First-principles data

At the r2SCAN level, an In atom (bonded to 5 O; 2.51 Å from the defect) at interstitial H (charge +1; as a hydroxyl; nearest metals In at 2.5 Å, In at 2.6 Å, In at 2.9 Å, In at 3.2 Å and Zn at 3.2 Å) in amorphous In-Zn oxide (In:Zn = 1:1) (remark: not checked against measurements; a learned potential made the glass; includes a lasting rearrangement of the glass; without the cell's charged background, about 0.2 eV higher per unit of positive charge; with the core hole its sign may differ) shows an In 1s BE shift (initial state only) vs. mean In BE of the defect-free film of 0.42 eV and an In 1s BE shift (initial state only, same atom, defective minus pristine) of 0.13 eV. At the r2SCAN level, an In atom (bonded to 5 O; 3.88 Å from the defect) at interstitial H (charge -1; as a hydroxyl; nearest metals Zn at 2.4 Å, In at 2.6 Å, In at 2.7 Å, In at 2.7 Å and In at 2.8 Å) in amorphous multicomponent oxide with In, Ga and Zn cations in a mole ratio of 5:1:3 (remark: not checked against measurements; a learned potential made the glass; it may ionize in a larger cell; metals trap two of the electrons, and in HSE06 such forms are almost never as stable as charge +1; without the cell's charged background, about 0.2 eV higher per unit of positive charge; with the core hole its sign may differ) shows an In 1s BE shift (initial state only) vs. mean In BE of the defect-free film of 0.30 eV and an In 1s BE shift (initial state only, same atom, defective minus pristine) of 0.14 eV. At the r2SCAN level, an In atom (bonded to 5 O; 2.79 Å from the defect) at an O vacancy holding one H (charge +1; as H on metal; the missing O was bonded to 3 In; nearest metals In at 1.9 Å, In at 2.2 Å, In at 2.8 Å, In at 3.3 Å and In at 3.6 Å) in amorphous multicomponent oxide with In, Ga and Zn cations in a mole ratio of 10:1:1 (remark: not checked against measurements; a learned potential made the glass; without the cell's charged background, about 0.2 eV higher per unit of positive charge; with the core hole its sign may differ) shows an In 1s BE shift (initial state only) vs. mean In BE of the defect-free film of 0.54 eV and an In 1s BE shift (initial state only, same atom, defective minus pristine) of 0.43 eV. At the r2SCAN level, an In atom (bonded to 6 O; 2.54 Å from the defect) (the lower in shift of 2 such) at interstitial H (charge +1; as a hydroxyl; nearest metals Zn at 2.2 Å, In at 2.5 Å, In at 2.5 Å, Zn at 2.7 Å and In at 2.8 Å) in amorphous In-Zn-O with In:Zn = 5:1 (remark: not checked against measurements; a learned potential made the glass; without the cell's charged background, about 0.2 eV higher per unit of positive charge; with the core hole its sign may differ) shows an In 1s BE shift (initial state only) vs. mean In BE of the defect-free film of -0.48 eV and an In 1s BE shift (initial state only, same atom, defective minus pristine) of 0.13 eV.